formula & space group & system & functional & remark & result \\
\hline
carbon & Fd-3m & ordered N-for-C substitution (1 per 16 C sites), neutral C15N cell of symmetry R3m, in shear on (111) along [11-2], other stresses relaxed & DFT (PBEsol) & may be of another magnetic state; the cell distorts with no load, and only one orientation of that was followed & true shear stress (at 8.3% shear strain) 28.1 GPa \\
the reaction Ta(CH3O)* + H* → Ta* + CH3OH* on N-terminated ε-TaN(10-11) & - & - & harmonic transition-state theory on RPBE//rev-vdW-DF2 & only an estimate, as no saddle converged & log10 of the forward rate constant in s⁻¹ (200 °C, per site at unit coverages) -23.9; log10 of the forward rate constant in s⁻¹ (300 °C, per site at unit coverages) -17.6; log10 of the forward rate constant in s⁻¹ (400 °C, per site at unit coverages) -13.2; log10 of the backward rate constant in s⁻¹ (300 °C, per site at unit coverages) 5.8 \\
YAG (yttrium aluminum garnet) & Ia-3d & N_O center & r²SCAN with HSE06 band edges & this method missed its lab check on levels & zero phonon line (electron capture at charge 0) 3.41 eV; relaxation energy (electron capture at charge 0) 1.26 eV; mean phonon energy (electron capture at charge 0) 67 meV; lower bound on the Huang Rhys factor (electron capture at charge 0) 18.7; classical barrier to nonradiative capture (electron capture at charge 0) 0.92 eV; emission width at 300 K (electron capture at charge 0) 0.74 eV \\
amorphous In-Zn-O with In:Zn = 5:1 & - & O atom (bonded to 2 In and 1 Zn; to 3 In and 1 Zn without the defect; 3.38 Å from the defect) at an O vacancy (charge 0; the missing O was bonded to 4 In; nearest metals In at 2.0 Å, In at 2.1 Å, In at 2.3 Å, In at 2.4 Å and In at 3.5 Å) & LAK on r²SCAN geometries & such values missed their lab check; a learned potential made the glass; it may ionize in a larger cell & quadrupole coupling C_Q of ¹⁷O 3.66 MHz \\
amorphous In-Ga-O with In:Ga = 3:1 & - & O atom (bonded to 2 In and 1 Ga; 3.96 Å from the defect) at interstitial H (charge -1; as a hydroxyl; nearest metals Ga at 2.5 Å, Ga at 2.5 Å, In at 2.5 Å, In at 2.6 Å and In at 2.7 Å) & r2SCAN meta-GGA & such values missed their lab check; a learned potential made the glass; metals trap two of the electrons, and in HSE06 such forms are almost never as stable as charge +1 & quadrupole coupling C_Q of ¹⁷O 6.10 MHz; field-gradient asymmetry η 0.08 \\
amorphous Al2O3 with 7.2 OH per nm² & - & tetrakis(ethylmethylamido)hafnium adsorbed, 2.22 nm² cell & r²SCAN+rVV10 & includes a surface proton's move; one patch of a glass that a learned potential made; the slab has a lower form & shortest distance from the molecule's N to the surface's Al 2.02 Å; shortest distance from the molecule's N to the surface's H 1.87 Å; elongation of the molecule's most stretched Hf-N bond on adsorption 9 %; net Bader charge of the adsorbed molecule 0.08 e \\
clean W(110) & - & (cyclopentadienyl)tris(dimethylamido)hafnium adsorbed on a full inhibitor layer of ethanethiol (bound by EtSH → C2H5S* + ½ H2; 6.1 per nm²), 1.48 nm² cell, gas at 10 Pa & transition-state theory on rev-vdW-DF2//r²SCAN+rVV10 & not checked against measurements; with estimated vibrations & log10 of the equilibrium fractional coverage by the intact molecule, ignoring reactions (250 °C) -13.0 \\
Al-substituted rutile TiO2 with interstitial hydrogen (8-f.u. supercell, 1 Al_Ti, 1 H_i) & - & lowest arrangement found, (001) film at +2% biaxial strain, space group P1, the ideal rutile cell's axes a ≤ b, single domain at 0 K and fixed strain & DFT-LDA & the same calculation in r2SCAN+rVV10 missed its lab check; undoped rutile TiO2 comes out much too soft & mean static permittivity 108; static permittivity normal to the film 155; static permittivity along a 81.8; static permittivity along b 88.4; static permittivity along c 155 \\
Si(001)–SiO2 interface model 3 & - & Si atom (bonded to 3 O at 1.63 to 1.66 Å and 1 Si at 2.39 Å; 1.8 Å from the defect's centre; 0.1 Å into the amorphous SiO2 from the interface) at a Si vacancy (charge +1; spin moment 1 μB; 0.6 Å into the Si from the interface) in a stack & HSE06 ΔSCF & atoms' shifts narrowly missed their lab check; one small model of the interface; the mean of any spin-split line; includes a wider rearrangement of the stack; atoms move off their sites; not converged with the cell's size; the frozen core made Si's shifts 12% too large in test molecules & core-level Si 2p binding-energy shift (relative to the same atom without the defect) 3.48 eV \\
superlattice of alternating (110) layers of perovskite SrTiO3 and CaTiO3 & - & 1 and 1 cation planes in turn, stress-free, space group P42mc & HSE06 on r²SCAN+rVV10 geometries & not checked against measurements & calculated band gap 3.77 eV \\
polar orthorhombic (Pca21) ZrO2 with Ti on 12.5% of the cation sites & - & stress-free, one quasi-random Zr28Ti4O64 cell, lowest unconstrained path found for polarization reversal in 32 formula units & r2SCAN meta-GGA & not checked against measurements & switching barrier 11.7 meV per formula unit \\
atomic O adsorbed on Mo(110) precovered with 1.1 PhEt per nm² & - & 1.75 nm² cell, PhEt: ethylbenzene & optB88-vdW//rev-vdW-DF2 & the same calculation in rev-vdW-DF2 missed its lab check on clean surfaces & formation energy (against H2O(g) and H2(g)) -1.94 eV \\
amorphous InGaZnO4 (cooled at 270 K/ps) & - & In atom (bonded to 5 O; 3.94 Å from the defect) at an O vacancy holding two H (charge 0; as two H on metals; the missing O was bonded to 3 Zn; nearest metals Zn at 1.6 Å, Zn at 2.1 Å, Zn at 2.3 Å, Zn at 3.1 Å and In at 3.7 Å) & r2SCAN meta-GGA & such values missed their lab check, which had only other elements; a learned potential made the glass & quadrupole coupling C_Q of ¹¹⁵In 287 MHz; field-gradient asymmetry η 0.29 \\
formation of Ti(N(CH3)2)2Cl* and AlCl3* from Ti(N(CH3)2)2Cl2* and AlCl2* on the Al termination of Al3Ti(110) & - & - & optB88-vdW//rev-vdW-DF2 & this method puts whole depositions too far uphill & reaction energy (each species adsorbed separately) -0.07 eV \\
rutile TiO2 with 2 Al for Ti and 1 O vacancy in 8 formula units & - & lowest arrangement found, (110) film strained 50% of the way to the lattice of RuO2, space group Cm, the ideal rutile cell's axes a ≤ b, single domain at 0 K and fixed strain & DFT-LDA & the same calculation in r2SCAN+rVV10 missed its lab check; r2SCAN+rVV10 missed a lab check of how strain shifts anatase's soft mode; undoped rutile TiO2 comes out much too soft & polarization induced by 1 MV/cm (normal to the film, in the softer sense) 3.19 μC/cm²; energy density stored at 1 MV/cm (normal to the film, in the softer sense) 1.64 J/cm³ \\
amorphous In-Zn oxide (In:Zn = 2:1) & - & - & r2SCAN meta-GGA & a learned potential made the glass & mean Bader charge of In 1.92 e; mean Bader charge of Zn 1.29 e; mean Bader charge of O -1.28 e \\